Computed values

formula; case; method; remark; initial-state Zn 1s core-level shift (CLS) from the mean Zn binding energy in the defect-free film [eV]; initial-state Zn 1s core-level binding energy shift relative to the same atom in the defect-free structure [eV]
underdense amorphous InGaZnO4 of density 5.53 g/cm³; "Zn atom (bonded to 4 O; 3.47 Å from the defect) at an O vacancy with one H 4.3 Å away (charge +1; as H on metal; the missing O was bonded to 3 Ga and 1 Zn; the metals nearest to the vacant site are Ga at 2.1 Å, Zn at 2.2 Å, Ga at 2.4 Å, Ga at 2.5 Å and Ga at 3.1 Å)"; r2SCAN; "not checked against measurements; a learned potential made the glass; the structure isn't a minimum in HSE06; without the cell's charged background, about 0.2 eV higher per unit of positive charge; with the core hole its sign may differ"; 0.44; 0.27
amorphous Ga-Zn oxide (Ga:Zn = 1:2); "Zn atom (bonded to 4 O; to 5 O without the defect; 3.79 Å from the defect) at interstitial H (charge -1; as a hydroxyl; nearest metals Zn at 2.4 Å, Zn at 2.4 Å, Ga at 2.5 Å, Zn at 2.9 Å and Zn at 3.1 Å)"; r2SCAN; "not checked against measurements; a learned potential made the glass; metals trap two of the electrons, and in HSE06 such forms are almost never as stable as charge +1; includes a lasting rearrangement of the glass; without the cell's charged background, about 0.2 eV higher per unit of positive charge; with the core hole its sign may differ"; 0.20; 0.22